Relaxed structures from a DFT study of these cases:
- an O vacancy with added NH near the interface of HfO2/SiO2 on Si(001) (model 2)
- an O vacancy near the interface of HfO2/SiO2 on Si(001) (model 2)

They can include metastable forms and reference structures, such as a clean host or a free molecule. Learned potentials proposed many of the starting structures, and made any amorphous part.

A periodic cell (H5Hf33NO129Si122, charge -2), relaxed in r2SCAN:
290
Lattice="10.8885 0 0 0 10.8885 0 -0.2638 -0.329 39.0348" pbc="T T T"
O 7.992 7.93 0.15
O 2.79 7.996 0.225
O 2.711 2.516 0.314
Si 9.058 9.123 0.531
Si 7.388 1.58 0.639
Si 1.686 6.839 0.595
Si 6.88 6.827 0.65
Si 1.62 1.367 0.717
Si 9.019 3.377 0.706
Si 3.893 9.12 0.717
Si 3.776 3.662 0.783
Si 10.816 7.973 1.713
Si 5.501 2.476 1.834
Si 10.819 2.467 1.942
Si 8.072 5.181 1.877
Si 2.72 10.663 2.007
Si 8.135 10.698 2.021
Si 2.655 5.253 2.058
Si 5.416 7.968 2.061
Si 9.513 6.573 3.169
Si 1.272 9.274 3.24
Si 4.143 1.139 3.283
Si 1.255 3.872 3.329
Si 6.748 3.856 3.3
Si 9.572 1.075 3.371
Si 4.076 6.56 3.386
Si 6.753 9.363 3.38
Si 2.719 2.503 4.612
Si 8.15 2.484 4.638
Si 2.658 7.941 4.642
Si 8.173 7.928 4.602
Si 5.421 5.182 4.711
Si 10.811 5.248 4.654
Si 0.01 10.604 4.71
Si 5.403 10.689 4.735
Si 1.392 1.115 5.997
Si 6.801 1.147 6.044
Si 4.049 3.832 6.048
Si 9.488 3.853 6.013
Si 1.322 6.572 6.012
Si 6.821 6.565 5.994
Si 4.026 9.291 6.026
Si 9.509 9.252 6.037
Si 0.004 2.479 7.328
Si 5.433 7.919 7.336
Si 5.44 2.491 7.408
Si 2.685 5.214 7.375
Si 8.145 5.203 7.387
Si -0.016 7.905 7.404
Si 8.147 10.638 7.376
Si 2.706 10.655 7.404
Si 9.532 1.12 8.697
Si 1.339 3.832 8.723
Si 4.081 6.571 8.713
Si 6.782 9.263 8.728
Si 4.085 1.114 8.751
Si 6.806 3.85 8.774
Si 9.51 6.539 8.756
Si 1.343 9.282 8.754
Si 2.723 2.491 10.079
Si 8.215 2.477 10.098
Si -0.034 5.151 10.1
Si 5.428 5.224 10.097
Si 2.744 7.934 10.093
Si 8.148 7.909 10.1
Si -0.05 10.63 10.081
Si 5.438 10.624 10.095
Si 1.333 1.113 11.381
Si 6.862 1.063 11.405
Si 1.36 6.533 11.376
Si 4.102 3.835 11.451
Si 9.543 3.811 11.546
Si 6.809 6.545 11.478
Si 4.093 9.294 11.501
Si 9.502 9.263 11.474
Si 5.543 2.449 12.724
Si -0.024 7.832 12.743
Si 2.683 5.196 12.763
Si 2.659 10.692 12.774
Si 0.074 2.408 12.861
Si 8.155 5.199 12.872
Si 5.505 7.955 12.858
Si 8.14 10.614 12.87
Si 4.061 1.22 14.052
Si 4.072 6.567 14.083
Si 1.3 9.255 14.07
Si 9.535 1.07 14.203
Si 6.843 3.725 14.222
Si 1.397 3.839 14.221
Si 9.418 6.687 14.176
Si 6.772 9.332 14.356
Si 3.418 3.098 15.338
Si 5.054 4.821 15.256
Si 10.532 4.949 15.337
Si 2.928 8.178 15.347
Si 10.641 10.323 15.48
Si 5.026 10.549 15.514
Si 8.493 2.644 15.619
O 3.978 9.331 15.839
Si 8.231 8.275 15.914
N 9.495 3.87 16.015
O 9.583 9.232 16.115
O 0.576 5.609 16.515
H 0.462 0.05 16.642
H 8.216 6.966 16.637
H 5.327 5.156 16.687
O 2.324 7.607 16.753
O 3.751 2.699 16.939
O 5.133 0.425 16.995
O 8.035 1.776 16.972
O 7.306 8.997 17.244
Si 1.255 6.647 17.453
Si 4.66 1.731 17.845
O 0.106 7.598 18.105
Si 7.578 1.638 18.5
O 6.044 2.237 18.575
O 2.054 5.762 18.58
Si 7.51 9.379 18.753
O 7.571 0.075 18.994
O 3.605 1.512 19.108
O 4.023 7.392 19.19
O 4.069 9.951 19.448
Si 10.382 8.037 19.501
O 8.823 8.607 19.458
O 8.598 2.358 19.563
Si 3.028 6.233 19.748
O 6.355 8.692 19.746
Si 4.755 8.592 19.968
Si 3.616 0.391 20.223
O 4.015 5.109 20.34
O 0.533 8.928 20.313
O 10.025 6.694 20.388
O 6.609 5.947 20.646
O 10.537 3.842 20.712
Si 9.646 2.471 20.796
O 10.67 1.164 20.872
O 2.011 6.726 20.949
O 2.21 -0.002 20.997
Si 5.348 5.165 21.255
Hf 8.152 7.008 21.292
O 4.573 0.759 21.468
O 4.206 8.467 21.515
O 5.626 3.642 21.695
Hf 1.929 8.631 21.728
Hf 0.086 5.429 21.818
Si 0.93 0.642 21.877
O 6.988 10.643 21.901
O 8.845 2.417 22.227
O 9.046 8.832 22.285
O 9.011 5.782 22.47
Si 5.617 0.338 22.583
O 6.747 8.048 22.585
O 0.632 10.143 22.723
O 1.436 1.803 22.849
O 5.018 5.807 22.793
Si 7.612 9.427 22.773
O 0.527 7.458 22.984
O 1.963 5.114 23.127
O 10.652 4.131 23.335
O 5.942 1.602 23.564
Hf 5.331 3.697 23.619
Hf 4.866 7.801 23.6
O 2.86 8.284 23.57
O 5.271 10.081 23.718
Hf 9.008 3.262 23.977
Hf 10.339 8.896 24.003
Hf 1.48 3.332 24.126
O 3.59 2.959 24.303
O 7.152 4.024 24.315
O 7.917 9.958 24.282
Hf 1.935 6.628 24.47
O 8.956 7.712 24.966
O 10.643 2.414 25.193
O 3.79 6.589 25.172
Hf 6.546 0.428 25.304
O 8.161 1.859 25.346
O 6.107 7.575 25.256
O -0.029 10.271 25.441
O 0.724 5.278 25.486
O 0.634 7.873 25.636
O 5.168 4.422 25.87
O 9.064 4.511 25.953
Hf 9.967 6.361 26.137
O 1.925 3.237 26.151
Hf 9.732 0.839 26.33
O 5.747 1.991 26.278
Hf 3.845 2.796 26.395
Hf 7.107 3.633 26.428
Hf 7.535 8.596 26.358
O 5.593 10.07 26.483
Hf 5.148 6.362 26.743
O 8.125 10.532 26.662
Hf 0.158 3.727 27.056
Hf 1.149 9.431 27.138
O 3.05 8.826 27.234
O 3.278 1.02 27.284
O 8.973 7.602 27.464
O 6.792 5.268 27.552
O 9.697 2.331 27.715
O 6.309 7.811 27.801
O 0.051 0.079 27.902
O 10.645 5.562 27.916
O 3.813 6.259 28.247
Hf 4.423 10.18 28.17
O 7.244 2.843 28.334
O 3.805 3.565 28.303
O 0.721 8.032 28.487
O 1.053 2.795 28.592
O 6.415 10.172 29.092
Hf 2.857 1.948 29.171
O 2.317 10.055 29.234
Hf 9.907 7.139 29.298
Hf 2.691 7.758 29.277
O 4.564 0.901 29.465
Hf 10.492 1.395 29.469
Hf 7.134 4.534 29.535
Hf 6.575 1.307 29.575
O 4.445 8.631 29.637
O 8.589 0.795 29.672
O 8.824 5.491 29.789
Hf 6.402 8.172 29.82
Hf 4.107 4.832 29.992
O 5.9 6.085 29.998
O 8.54 8.471 30.057
O 5.609 3.244 30.248
O 1.494 1.275 30.5
O 2.69 6.073 30.526
O 2.875 3.324 30.819
O 10.488 10.495 30.808
O -0.178 6.442 31.007
O 10.464 2.848 31.077
O 1.785 8.244 31.111
Hf 1.627 10.214 31.201
Hf 8.506 10.323 31.242
O 7.819 3.812 31.37
O 6.949 1.128 31.515
Hf 9.673 4.723 31.582
O 6.767 9.178 31.662
Hf 1.373 2.744 32.036
O 4.933 4.79 32.137
O 3.384 10.376 32.074
Hf 6.095 2.905 32.302
Hf 1.528 6.538 32.266
O 0.778 4.596 32.502
O 5.295 7.484 32.665
O 1.134 0.746 32.909
O 4.61 1.675 32.858
Si 6.168 8.77 33.125
Si 4.715 6.038 33.184
O 8.851 10.345 33.215
Si 4.189 0.179 33.275
O 8.994 5.382 33.296
O 3.143 6.228 33.395
O 0.554 7.598 33.609
O 5.354 10.029 33.738
O 7.391 8.435 34.146
O 6.561 3.335 34.157
Si 1.673 0.929 34.426
O 1.585 2.625 34.378
O 5.614 5.777 34.492
O 3.163 0.36 34.563
Si 8.543 9.534 34.587
Si 9.236 5.143 34.866
O 10.184 3.811 35.013
Si 0.027 7.64 35.118
Si 6.39 4.542 35.195
O 9.903 8.904 35.226
Si 0.798 3.566 35.535
O 10.021 6.362 35.545
O 0.754 0.392 35.623
O 1.627 4.906 35.744
O 7.867 4.971 35.694
O 7.897 10.394 35.811
O 1.328 7.537 36.118
O 5.47 4.224 36.477
Si 1.941 6.158 36.748
O 0.743 2.65 36.862
O 3.562 6.163 36.909
Si 0.245 1.106 37.002
O 9.535 1.053 37.091
Si 8.363 -0.056 37.295
Si 4.69 5.161 37.539
O 7.134 0.634 38.11
O 1.166 5.839 38.145
O 9.014 9.597 38.141
O 0.889 0.412 38.297
H 9.127 3.424 38.35
O 5.787 6.022 38.353
O 3.933 4.091 38.452
H 4.258 9.373 38.535

A periodic cell (H5Hf33NO129Si122, charge -1, net moment 1 μB), relaxed in r2SCAN:
290
Lattice="10.8885 0 0 0 10.8885 0 -0.2638 -0.329 39.0348" pbc="T T T"
O 7.985 7.939 0.15
O 2.782 8.007 0.22
O 2.702 2.525 0.314
Si 9.051 9.133 0.521
Si 7.379 1.589 0.626
Si 1.679 6.846 0.579
Si 6.872 6.835 0.642
Si 1.61 1.375 0.706
Si 9.009 3.386 0.692
Si 3.885 9.131 0.704
Si 3.77 3.671 0.772
Si 10.809 7.981 1.699
Si 5.493 2.484 1.823
Si 10.807 2.477 1.928
Si 8.063 5.188 1.867
Si 2.647 5.262 2.047
Si 2.711 10.672 1.996
Si 8.126 10.709 2.011
Si 5.406 7.978 2.05
Si 9.505 6.58 3.153
Si 1.263 9.282 3.227
Si 4.133 1.148 3.27
Si 1.245 3.881 3.314
Si 6.738 3.865 3.289
Si 9.561 1.087 3.359
Si 4.065 6.571 3.375
Si 6.743 9.374 3.366
Si 2.708 2.512 4.595
Si 8.139 2.494 4.627
Si 10.8 5.256 4.639
Si 8.164 7.936 4.582
Si 2.646 7.951 4.63
Si 5.41 5.191 4.698
Si -0.001 10.614 4.695
Si 5.391 10.698 4.721
Si 1.381 1.127 5.98
Si 6.787 1.156 6.03
Si 4.036 3.84 6.031
Si 9.476 3.865 6
Si 1.308 6.581 5.998
Si 6.809 6.578 5.976
Si 4.013 9.303 6.013
Si 9.497 9.258 6.016
Si -0.006 2.49 7.313
Si 5.422 7.929 7.319
Si 5.424 2.499 7.392
Si 2.673 5.222 7.357
Si 8.131 5.218 7.37
Si -0.031 7.915 7.387
Si 8.132 10.639 7.353
Si 2.692 10.668 7.389
Si 4.07 1.125 8.741
Si 9.522 1.117 8.666
Si 1.33 3.843 8.71
Si 6.79 3.864 8.75
Si 4.071 6.577 8.693
Si 9.493 6.553 8.743
Si 1.333 9.287 8.733
Si 6.767 9.273 8.714
Si 2.712 2.505 10.073
Si 8.198 2.476 10.05
Si -0.045 5.17 10.082
Si 5.408 5.229 10.081
Si 2.74 7.944 10.07
Si 8.127 7.919 10.091
Si -0.06 10.636 10.056
Si 5.42 10.631 10.083
Si 1.317 1.117 11.359
Si 6.835 1.096 11.374
Si 1.356 6.55 11.358
Si 9.531 3.8 11.491
Si 4.082 3.857 11.452
Si 6.767 6.564 11.465
Si 4.074 9.301 11.493
Si 9.472 9.292 11.452
Si 5.527 2.464 12.723
Si -0.004 7.896 12.706
Si 0.056 2.414 12.826
Si 8.092 5.144 12.799
Si 2.666 5.219 12.772
Si 2.642 10.703 12.762
Si 8.126 10.671 12.835
Si 5.459 7.951 12.872
Si 4.052 1.216 14.043
Si 9.603 6.439 13.974
Si 4.031 6.575 14.137
Si 1.297 9.282 14.09
Si 9.518 1.112 14.186
Si 6.829 3.723 14.239
Si 1.423 3.786 14.193
Si 6.74 9.4 14.287
Si 5.041 4.82 15.277
Si 3.425 3.078 15.351
Si 10.6 4.857 15.377
Si 2.889 8.197 15.411
Si 10.623 10.376 15.458
Si 5 10.566 15.524
Si 8.495 2.657 15.647
O 3.979 9.332 15.858
Si 8.093 8.502 15.984
O 9.533 9.274 16.049
N 9.508 3.867 16.085
H 8.272 7.045 16.175
O 0.67 5.634 16.437
H 0.411 0.08 16.648
H 5.324 5.145 16.707
O 2.228 7.715 16.828
O 5.132 0.442 16.991
O 8.022 1.761 16.969
O 3.724 2.686 16.952
O 7.238 8.94 17.331
Si 1.234 6.64 17.491
Si 4.651 1.736 17.866
O -0.007 7.423 18.183
Si 7.567 1.645 18.509
O 6.04 2.266 18.564
O 2.084 5.74 18.56
Si 7.495 9.374 18.844
O 7.502 0.079 18.978
O 3.61 1.499 19.127
O 4.004 7.392 19.2
O 8.867 8.701 19.42
O 4.092 9.945 19.451
O 8.615 2.336 19.552
Si 10.325 7.987 19.571
Si 3.034 6.212 19.754
O 6.345 8.663 19.788
Si 4.743 8.579 19.995
Si 3.613 0.368 20.239
O 4.044 5.106 20.332
O 0.554 8.849 20.303
O 9.93 6.69 20.533
O 10.534 3.878 20.655
O 6.657 5.883 20.728
Si 9.65 2.501 20.802
O 10.684 1.202 20.924
O 2.195 -0.038 20.979
O 1.992 6.657 20.955
Si 5.346 5.139 21.292
O 4.561 0.73 21.49
O 4.184 8.444 21.532
Hf 8.17 6.819 21.588
O 5.587 3.605 21.708
Hf 0.188 5.379 21.847
Hf 1.914 8.594 21.754
Si 0.946 0.622 21.898
O 6.973 10.576 21.852
O 8.815 2.488 22.208
O 9.045 8.735 22.286
Si 5.633 0.299 22.578
O 9.058 5.561 22.714
O 6.755 8.01 22.662
O 0.614 10.106 22.703
O 5.021 5.79 22.818
Si 7.632 9.401 22.756
O 1.53 1.715 22.897
O 0.52 7.425 23.004
O -0.092 3.962 23.214
O 2.02 5.103 23.162
O 5.997 1.569 23.533
Hf 5.349 3.642 23.638
Hf 4.859 7.787 23.65
O 2.851 8.277 23.593
O 5.305 10.052 23.726
Hf 9.05 3.372 23.946
Hf 10.335 8.908 24.047
Hf 1.557 3.278 24.144
O 8.01 10.017 24.211
O 3.634 2.87 24.328
O 7.151 4.043 24.311
Hf 1.932 6.623 24.506
O 8.934 7.747 24.999
O 10.706 2.46 25.216
O 3.793 6.59 25.195
Hf 6.62 0.441 25.282
O 8.216 1.902 25.297
O 6.11 7.573 25.295
O 0.666 5.291 25.447
O 0.018 10.3 25.436
O 0.623 7.888 25.649
O 5.178 4.411 25.884
O 9.068 4.537 25.938
O 5.792 1.989 26.242
O 1.993 3.339 26.168
Hf 9.951 6.387 26.161
Hf 9.77 0.879 26.308
Hf 3.881 2.774 26.425
Hf 7.136 3.641 26.423
Hf 7.501 8.614 26.427
O 5.662 10.07 26.477
O 8.17 10.553 26.622
Hf 5.153 6.343 26.769
Hf 0.188 3.752 27.053
O 3.074 8.809 27.244
Hf 1.178 9.46 27.163
O 3.295 0.994 27.27
O 8.952 7.614 27.502
O 6.817 5.273 27.552
O 9.708 2.362 27.706
O 6.274 7.81 27.842
O 0.061 0.103 27.896
O 10.66 5.58 27.918
Hf 4.462 10.154 28.162
O 7.243 2.842 28.328
O 3.834 3.525 28.332
O 3.809 6.231 28.259
O 0.726 8.05 28.494
O 1.081 2.78 28.568
O 6.439 10.151 29.097
Hf 2.86 1.904 29.177
O 2.318 10.083 29.216
Hf 9.91 7.154 29.318
Hf 2.699 7.739 29.279
O 4.587 0.88 29.445
Hf 10.492 1.408 29.462
Hf 7.145 4.528 29.54
Hf 6.589 1.304 29.573
O 8.597 0.792 29.655
O 4.438 8.631 29.658
O 8.834 5.495 29.79
Hf 6.389 8.154 29.874
Hf 4.108 4.8 30.011
O 5.9 6.065 30.005
O 8.53 8.458 30.092
O 5.629 3.227 30.262
O 1.479 1.274 30.503
O 2.691 6.056 30.53
O 2.884 3.291 30.829
O 10.489 10.489 30.797
O -0.173 6.453 31.019
O 10.467 2.861 31.065
O 1.802 8.244 31.105
Hf 1.622 10.213 31.197
Hf 8.508 10.327 31.242
O 7.831 3.817 31.375
O 6.976 1.126 31.513
Hf 9.679 4.734 31.588
O 6.755 9.21 31.675
Hf 1.366 2.742 32.037
O 4.932 4.769 32.145
O 3.38 10.4 32.062
Hf 6.116 2.893 32.313
Hf 1.539 6.541 32.27
O 0.786 4.599 32.504
O 5.339 7.458 32.625
O 1.12 0.742 32.906
O 4.652 1.654 32.889
Si 6.17 8.762 33.13
Si 4.731 6.031 33.177
O 8.861 10.346 33.213
Si 4.185 0.167 33.285
O 8.997 5.394 33.3
O 3.163 6.25 33.391
O 0.564 7.611 33.607
O 5.319 9.985 33.758
O 7.398 8.436 34.146
O 6.586 3.343 34.162
Si 1.66 0.925 34.422
O 1.579 2.622 34.374
O 5.623 5.783 34.491
O 3.148 0.354 34.562
Si 8.549 9.537 34.583
Si 9.241 5.153 34.869
O 10.183 3.817 35.014
Si 0.034 7.65 35.115
Si 6.403 4.551 35.196
O 9.906 8.909 35.23
Si 0.798 3.569 35.529
O 10.035 6.368 35.546
O 0.738 0.395 35.62
O 1.633 4.906 35.736
O 7.874 4.988 35.704
O 7.898 10.403 35.802
O 1.336 7.545 36.115
O 5.478 4.229 36.475
Si 1.943 6.162 36.736
O 0.743 2.655 36.86
O 3.563 6.169 36.905
Si 0.236 1.114 36.996
O 9.527 1.067 37.098
Si 8.357 -0.045 37.286
Si 4.69 5.165 37.529
O 7.124 0.639 38.103
O 1.166 5.842 38.136
O 9.006 9.608 38.137
O 0.88 0.418 38.292
H 9.117 3.44 38.339
O 3.932 4.097 38.445
O 5.781 6.028 38.351
H 4.252 9.385 38.526

A periodic cell (H5Hf33NO129Si122, charge +1, net moment 1 μB), relaxed in r2SCAN:
290
Lattice="10.8885 0 0 0 10.8885 0 -0.2638 -0.329 39.0348" pbc="T T T"
O 7.95 7.996 0.193
O 2.743 8.082 0.243
O 2.665 2.585 0.348
Si 9.022 9.188 0.53
Si 7.357 1.639 0.603
Si 1.656 6.901 0.557
Si 1.571 1.431 0.71
Si 8.975 3.454 0.686
Si 6.833 6.889 0.651
Si 3.847 9.204 0.708
Si 3.745 3.726 0.773
Si 10.78 8.033 1.717
Si 5.467 2.533 1.838
Si 10.767 2.548 1.938
Si 8.028 5.247 1.889
Si 2.673 10.737 2.021
Si 8.093 10.775 2.024
Si 2.617 5.328 2.052
Si 5.365 8.047 2.062
Si 9.461 6.65 3.175
Si 1.218 9.352 3.24
Si 4.092 1.217 3.289
Si 6.694 3.931 3.303
Si 1.206 3.956 3.318
Si 9.515 1.166 3.369
Si 4.019 6.646 3.383
Si 6.7 9.447 3.373
Si 2.662 2.589 4.621
Si 8.114 8.015 4.615
Si 8.095 2.57 4.654
Si 5.364 5.267 4.715
Si 10.761 5.328 4.665
Si 2.601 8.026 4.654
Si 10.84 10.692 4.712
Si 5.35 10.77 4.748
Si 1.324 1.208 6.003
Si 9.428 3.945 6.024
Si 1.261 6.662 6.021
Si 6.746 6.661 6.004
Si 3.963 9.38 6.036
Si 9.446 9.354 6.041
Si 6.739 1.238 6.052
Si 3.985 3.928 6.052
Si 5.376 2.589 7.417
Si 10.828 2.573 7.356
Si 2.625 5.311 7.397
Si 8.08 5.307 7.396
Si 5.356 8.01 7.37
Si 10.806 8.005 7.412
Si 2.636 10.748 7.415
Si 8.084 10.737 7.398
Si 4.016 1.212 8.748
Si 9.459 1.226 8.729
Si 1.273 3.939 8.743
Si 6.715 9.362 8.74
Si 6.732 3.964 8.776
Si 3.994 6.67 8.761
Si 9.436 6.653 8.763
Si 1.272 9.375 8.764
Si 2.664 2.591 10.091
Si 8.137 2.612 10.12
Si 5.359 5.32 10.137
Si 10.786 5.284 10.116
Si 8.073 8.011 10.129
Si 5.364 10.726 10.101
Si 10.765 10.715 10.104
Si 2.641 8.036 10.151
Si 1.269 1.206 11.365
Si 6.763 1.204 11.392
Si 4.022 3.936 11.482
Si 1.233 6.654 11.462
Si 6.721 6.668 11.516
Si 4.021 9.402 11.514
Si 9.406 9.371 11.511
Si 9.47 3.968 11.556
Si 2.592 -0.084 12.782
Si 8.044 -0.109 12.849
Si 0.013 2.535 12.809
Si 5.454 2.54 12.774
Si 2.609 5.304 12.8
Si 8.054 5.32 12.941
Si 10.748 7.979 12.873
Si 5.408 8.063 12.904
Si 9.48 1.231 14.138
Si 3.976 1.298 14.095
Si 3.983 6.658 14.139
Si 1.258 9.402 14.115
Si 1.369 3.863 14.207
Si 6.736 3.847 14.266
Si 6.678 9.519 14.325
Si 9.347 6.722 14.364
Si 4.961 4.93 15.351
Si 10.567 4.974 15.387
Si 2.805 8.233 15.423
Si 3.384 3.151 15.455
Si 10.644 10.582 15.463
Si 8.368 2.688 15.613
Si 4.901 10.602 15.553
Si 8.28 8.494 15.723
O 3.901 9.352 15.884
O 9.532 9.502 16.028
N 9.463 3.898 16.161
H 0.407 0.33 16.64
O 0.651 5.447 16.581
H 5.264 5.275 16.768
O 2.109 7.649 16.767
O 7.98 1.833 16.947
O 5.056 0.453 16.999
O 3.775 2.741 17.021
H 9.712 3.778 17.14
O 7.548 8.346 17.191
Si 1.233 6.551 17.552
Si 4.629 1.714 17.947
O -0.037 7.282 18.219
Si 7.571 1.451 18.478
O 6.062 2.094 18.645
O 2.158 5.67 18.551
Si 7.571 9.097 18.645
O 7.515 10.708 18.553
O 3.891 7.466 19.124
O 3.563 1.495 19.17
O 8.918 8.638 19.412
O 4.226 9.992 19.439
O 8.651 2.044 19.535
O 6.342 8.495 19.541
Si 10.333 7.879 19.626
Si 3.086 6.203 19.75
Si 4.771 8.558 19.927
Si 3.633 0.336 20.273
O 4.201 5.177 20.263
O 0.598 8.742 20.282
O 10.454 3.819 20.561
O 9.935 6.591 20.593
Si 9.644 2.41 20.817
O 6.805 5.783 20.809
O 2.215 -0.131 20.955
O 10.727 1.161 20.998
O 2.03 6.56 20.952
Si 5.427 5.114 21.32
O 4.558 0.709 21.528
O 4.262 8.391 21.474
O 5.561 3.562 21.701
O 6.962 10.464 21.716
Hf 8.263 6.689 21.772
Hf 1.944 8.512 21.759
Si 1.005 0.544 21.929
Hf 0.255 5.24 21.853
O 8.76 2.459 22.182
O 9.109 8.639 22.222
Si 5.689 0.227 22.537
O 6.831 7.968 22.677
Si 7.716 9.37 22.665
O 0.654 10.016 22.691
O 5.081 5.774 22.819
O 1.669 1.571 22.937
O 9.227 5.43 22.872
O 0.016 3.679 23.047
O 0.564 7.365 22.994
O 2.04 5.026 23.148
O 6.108 1.494 23.468
Hf 5.414 3.505 23.641
O 2.916 8.204 23.562
Hf 4.923 7.722 23.654
O 5.405 9.996 23.711
Hf 9.133 3.331 23.934
O 8.183 10.092 24.037
Hf 1.636 3.188 24.133
Hf 10.357 8.88 24.063
O 3.688 2.764 24.319
O 7.21 3.988 24.281
Hf 1.953 6.568 24.497
O 8.94 7.738 24.998
Hf 6.709 0.366 25.232
O -0.112 2.416 25.216
O 3.816 6.531 25.191
O 8.279 1.856 25.271
O 6.149 7.493 25.309
O 0.633 5.225 25.35
O 0.098 10.266 25.429
O 0.65 7.834 25.641
O 5.218 4.328 25.865
O 9.1 4.474 25.931
O 5.843 1.917 26.149
Hf 9.96 6.338 26.131
O 2.066 3.358 26.15
Hf 9.818 0.831 26.288
Hf 3.918 2.668 26.431
Hf 7.18 3.576 26.402
Hf 7.474 8.536 26.499
O 5.734 10 26.455
O 8.233 10.456 26.533
Hf 5.163 6.241 26.763
Hf 0.237 3.71 27.031
O 3.311 0.872 27.193
Hf 1.228 9.446 27.172
O 3.102 8.706 27.288
O 6.851 5.212 27.534
O 8.944 7.523 27.506
O 9.732 2.326 27.683
O 0.053 0.046 27.893
O -0.151 5.558 27.871
O 6.222 7.737 27.876
Hf 4.52 10.051 28.144
O 3.814 6.089 28.244
O 7.246 2.774 28.307
O 3.86 3.365 28.338
O 1.121 2.683 28.519
O 0.751 8.05 28.509
Hf 2.832 1.705 29.149
O 6.466 10.05 29.103
Hf 2.727 7.598 29.243
O 2.358 10.209 29.179
Hf 9.925 7.111 29.305
O 4.64 0.811 29.372
Hf 10.48 1.368 29.444
Hf 7.168 4.468 29.527
O 8.606 0.706 29.612
Hf 6.61 1.243 29.561
O 8.881 5.415 29.742
O 4.415 8.554 29.673
Hf 6.365 8.059 29.932
Hf 4.104 4.646 30
O 5.9 5.968 29.998
O 8.509 8.361 30.105
O 5.666 3.145 30.268
O 1.423 1.225 30.514
O 2.691 5.941 30.509
O 2.902 3.153 30.818
O 10.487 10.401 30.786
O 10.462 2.836 31.033
O -0.166 6.431 31.012
O 1.861 8.192 31.05
Hf 1.62 10.162 31.173
Hf 8.51 10.263 31.223
O 7.845 3.796 31.382
O 7.025 1.08 31.498
Hf 9.693 4.705 31.573
O 6.744 9.19 31.682
Hf 1.357 2.691 32.018
O 3.368 10.401 32.044
O 4.927 4.676 32.147
Hf 1.557 6.508 32.238
Hf 6.154 2.831 32.321
O 0.803 4.564 32.484
O 5.412 7.365 32.552
O 1.102 0.704 32.911
O 4.732 1.568 32.932
Si 4.747 5.968 33.139
Si 6.171 8.697 33.125
O 8.854 10.314 33.201
Si 4.184 0.105 33.294
O 9.009 5.386 33.284
O 3.189 6.242 33.355
O 0.585 7.604 33.575
O 5.257 9.862 33.77
O 6.606 3.317 34.178
O 7.396 8.403 34.157
Si 1.653 0.894 34.419
O 1.586 2.593 34.377
O 5.615 5.751 34.479
O 3.135 0.311 34.561
Si 8.546 9.513 34.569
Si 9.253 5.148 34.848
O 10.193 3.809 35.004
Si 0.043 7.644 35.076
Si 6.421 4.54 35.188
O 9.907 8.895 35.22
Si 0.809 3.559 35.511
O 10.062 6.356 35.525
O 0.734 0.386 35.638
O 1.65 4.893 35.741
O 7.889 4.995 35.695
O 7.901 10.393 35.797
O 1.344 7.551 36.089
O 5.51 4.25 36.498
Si 1.942 6.171 36.708
O 0.742 2.665 36.862
O 3.559 6.189 36.91
Si 0.224 1.131 36.988
O 9.511 1.096 37.103
Si 8.343 -0.018 37.265
Si 4.694 5.19 37.516
O 7.111 0.673 38.098
O 1.166 5.884 38.13
O 8.984 9.652 38.156
O 0.846 0.455 38.318
H 9.093 3.525 38.343
O 5.756 6.071 38.37
O 3.937 4.13 38.456
H 4.214 9.47 38.537
